Computed values

| Formula | Space group | Method | Result | measured |
|---|---|---|---|---|
| Cr3Sb2AsO12 | Cmmm | r2SCAN+U | calculated density 5.91 g/cm³; energy relative to competing phases 33 meV atom⁻¹ | - |
| SmMg4Rh5 | P4/mmm | r2SCAN | calculated density 7.92 g/cm³; energy relative to competing phases 36 meV atom⁻¹; total DOS at the Fermi energy 0.42 per eV per atom | - |
| KLaRe2O6 | Pmma | r2SCAN | calculated density 8.57 g/cm³; energy of cohesion 5.90 eV per atom | - |
| LuVB4 | P6/mmm | r2SCAN | calculated density 8.07 g/cm³; energy of cohesion 6.42 eV per atom; total DOS at the Fermi energy 0.204 per eV per atom | - |
| SeBr2 | Pbcn | r2SCAN+D4 | calculated density 4.35 g/cm³ | - |
| LiYSn | F-43m | r2SCAN | calculated density 4.15 g/cm³; energy relative to competing phases 201 meV atom⁻¹; energy of cohesion 3.55 eV per atom | - |
| (CNCl)4(CCl4) | P-4 | r2SCAN+D4 | calculated density 1.71 g/cm³; energy relative to competing phases 333 meV atom⁻¹ | - |
| V2MnRu4Sn | P4/mmm | r2SCAN | calculated density 9.89 g/cm³; energy of cohesion 5.47 eV per atom; total DOS at the Fermi energy 0.39 per eV per atom | - |
| RbAu3S2 | Cmcm | r2SCAN+rVV10 | calculated density 7.10 g/cm³; energy of cohesion 3.50 eV per atom | - |
| Ti3Fe2Co2Si | P-4m2 | r2SCAN | calculated density 6.77 g/cm³; energy relative to competing phases 98 meV atom⁻¹; energy of cohesion 5.08 eV per atom; total DOS at the Fermi energy 0.38 per eV per atom | - |
| AgMnCl3 | R-3 | r2SCAN+U | calculated density 3.91 g/cm³; energy relative to competing phases 7 meV atom⁻¹ | - |
| Gd4N3Br3 | C2/m | r2SCAN+rVV10 | calculated density 6.93 g/cm³; energy of cohesion 5.46 eV per atom | - |
| Mn5Br8 | C2/m | r2SCAN+U | calculated density 4.04 g/cm³; energy relative to competing phases 103 meV atom⁻¹ | - |
| silver tetrachloropalladate(II) | P2_1/c | r2SCAN+rVV10 | calculated density 5.11 g/cm³; energy relative to competing phases 11 meV atom⁻¹; energy of cohesion 2.97 eV per atom | - |
| Ac2HfTiO6 | P2_1/c | r2SCAN | calculated density 9.16 g/cm³; energy relative to competing phases 66 meV atom⁻¹; energy of cohesion 7.02 eV per atom | - |
| Ba2H4P2O6(HPO4) | P1 | r2SCAN | calculated density 3.21 g/cm³; energy relative to competing phases 29 meV atom⁻¹; energy of cohesion 4.84 eV per atom | - |
| Sr3La2W2O12 | R-3 | r2SCAN+rVV10 | calculated density 6.84 g/cm³; energy relative to competing phases 64 meV atom⁻¹; energy of cohesion 6.57 eV per atom | - |
| Hf3Ni2Be7 | R-3m | r2SCAN | calculated density 8.36 g/cm³; energy relative to competing phases 96 meV atom⁻¹; energy of cohesion 4.83 eV per atom; total DOS at the Fermi energy 0.61 per eV per atom | - |
| Zr6RuZn2 | P-62m | r2SCAN | calculated density 7.11 g/cm³; energy relative to competing phases 56 meV atom⁻¹; energy of cohesion 5.07 eV per atom; total DOS at the Fermi energy 1.28 per eV per atom | - |
| NaN3 | P63/mmc | rev-vdW-DF2 | calculated density 1.44 g/cm³; energy relative to competing phases 374 meV atom⁻¹ | NaN3 (hexagonal, R-3m): density 1.846 g/cm³ (293 K) |
| Cu2Te3 | Immm | r2SCAN+rVV10 | calculated density 6.48 g/cm³; energy relative to competing phases 141 meV atom⁻¹; energy of cohesion 3.07 eV per atom; total DOS at the Fermi energy 0.33 per eV per atom | - |
| NaFeNbO4 | Cm | r2SCAN+U | calculated density 4.05 g/cm³; energy relative to competing phases 99 meV atom⁻¹ | - |
| NiCoF6 | P-1 | r2SCAN+U | calculated density 4.24 g/cm³; energy relative to competing phases 8 meV atom⁻¹ | - |
| Be2(CO3)F2 | Pba2 | r2SCAN | calculated density 2.24 g/cm³; energy relative to competing phases 7 meV atom⁻¹; energy of cohesion 5.78 eV per atom | - |
| α-Zr(HPO3)2 | P-3 | r2SCAN | calculated density 2.89 g/cm³; energy relative to competing phases -25 meV atom⁻¹; energy of cohesion 5.42 eV per atom | - |
| Na7Lu7Cd2O16 | P222 | HSE06 | calculated density 7.50 g/cm³; energy relative to competing phases 20 meV atom⁻¹ | - |
| LiInSi2O6 | C2/c | r2SCAN | calculated density 4.03 g/cm³; energy relative to competing phases 0 meV atom⁻¹; energy of cohesion 5.69 eV per atom | - |
| TiFe7 | Im-3m | r2SCAN | calculated density 7.58 g/cm³; energy relative to competing phases 25 meV atom⁻¹; energy of cohesion 4.72 eV per atom; total DOS at the Fermi energy 0.75 per eV per atom | - |
| LiNd2HO3 | Immm | r2SCAN | calculated density 7.03 g/cm³; energy relative to competing phases -14 meV atom⁻¹ | - |
| SnCl2 | I-4 | r2SCAN+rVV10 | calculated density 2.90 g/cm³; energy of cohesion 3.17 eV per atom | SnCl2 (Pnma): cohesive energy 207.9 kcal/mol (atomization energy from thermochemical data); SnCl2 (phase not stated): density 3.95 g/cm³ (orthorhombic) |
| KSrCoH6 | F-43m | PBE | calculated density 2.90 g/cm³; energy of cohesion 2.73 eV per atom | - |
| KBaNbSe4 | P2_1/m | PBE | calculated density 3.98 g/cm³; energy relative to competing phases -28 meV atom⁻¹; energy of cohesion 4.20 eV per atom | - |